Calculated properties

r²SCAN+rVV10 gives amorphous Si68C17N15 at 2.646 g/cm³ (remark: a learned potential made the glass) a Young's modulus E of 183 GPa, a bond length averaged over all bonds of 2.066 Å, a formation energy relative to the pure elements of -0.0728 eV atom⁻¹ and a p of -2.0 GPa.
r2SCAN meta-GGA predicts that cobalt-zirconium glass (82 at.% Co and 18 at.% Zr) (remark: a learned potential made the glass) has a density of 8.361 g/cm^3, a mean coordination of 12.4, a bond length averaged over all bonds of 2.630 Å and a formation energy relative to the pure elements of -0.0193 eV atom⁻¹.
r²SCAN with HSE06's shift gives amorphous Ta-Nb-Al-O (cation ratio Ta:Nb:Al = 75:15:10) (remark: a learned potential made the glass) a computed optical band gap (Tauc) of 4.55 eV and a n at 633 nm of 2.086.
r²SCAN+rVV10 predicts that amorphous Zn-Sn-Ga-O (cation ratio Zn:Sn:Ga = 65:20:15) (remark: a learned potential made the glass) has a density of 5.815 g/cm^3, a Young's modulus E of 108 GPa, a cation coordination number (mean) of 4.64, a bond length averaged over all bonds of 1.995 Å and a formation energy relative to the pure elements of -1.68 eV atom⁻¹.
r2SCAN meta-GGA gives amorphous germanium-tellurium-selenium (41 at.% Ge, 30 at.% Te and 29 at.% Se) (remark: a learned potential made the glass) a dielectric constant κ (static) of 21.8.
r²SCAN with HSE06's shift gives amorphous IGZO (In:Ga:Zn = 53:36:11) (remark: a learned potential made the glass) a n at 633 nm of 2.038.
r2SCAN meta-GGA predicts that amorphous Si84Mg10P6 oxide (remark: a learned potential made the glass) has a dielectric constant κ (static) of 4.22.
r²SCAN with HSE06's shift gives amorphous Hf81Si19 oxide (remark: a learned potential made the glass) a computed optical band gap (Tauc) of 5.66 eV and a n at 633 nm of 2.006.
r2SCAN meta-GGA gives amorphous Zr-Ta-O (cation ratio Zr:Ta = 62:38) (remark: a learned potential made the glass) a dielectric constant κ (static) of 22.1.
r²SCAN+rVV10 predicts that amorphous silver-tellurium-sulfur (13 at.% Ag, 60 at.% Te and 27 at.% S) (remark: a learned potential made the glass) has a density of 5.542 g/cm^3, a Young's modulus E of 24.8 GPa, a mean coordination of 2.99, a bond length averaged over all bonds of 2.724 Å and a formation energy relative to the pure elements of 0.0961 eV atom⁻¹.
r2SCAN meta-GGA gives amorphous P/Al-doped SiO<sub>2</sub> (12 cation % P and 10 cation % Al) (remark: a learned potential made the glass) a dielectric constant κ (static) of 3.96.
r²SCAN+rVV10 predicts that amorphous Zn-Al-Sn-Ga-O (cation ratio Zn:Al:Sn:Ga = 50:28:15:7) (remark: a learned potential made the glass) has a density of 5.051 g/cm^3, a Young's modulus E of 113 GPa, a cation coordination number (mean) of 4.57, a bond length averaged over all bonds of 1.947 Å and a formation energy relative to the pure elements of -2.12 eV atom⁻¹.
r²SCAN with HSE06's shift gives amorphous germanium-silicon-selenium (17 at.% Ge, 50 at.% Si and 33 at.% Se) (remark: a learned potential made the glass) a n at 1550 nm of 3.203.
r²SCAN with HSE06's shift gives amorphous Hf-Al-Sr-O (cation ratio Hf:Al:Sr = 70:24:6) (remark: a learned potential made the glass) a computed optical band gap (Tauc) of 5.69 eV and a n at 633 nm of 1.993.
r²SCAN+rVV10 predicts that amorphous Nb95La5 oxide (remark: a learned potential made the glass) has a cation coordination number (mean) of 5.70, a bond length averaged over all bonds of 2.002 Å and a formation energy relative to the pure elements of -2.89 eV atom⁻¹.
r²SCAN+rVV10 gives amorphous indium-arsenic-tellurium-selenium (6 at.% In, 10 at.% As, 76 at.% Te and 8 at.% Se) (remark: a learned potential made the glass) a density of 5.637 g/cm^3, a Young's modulus E of 20.6 GPa, a mean coordination of 2.47, a bond length averaged over all bonds of 2.773 Å and a formation energy relative to the pure elements of 0.0372 eV atom⁻¹.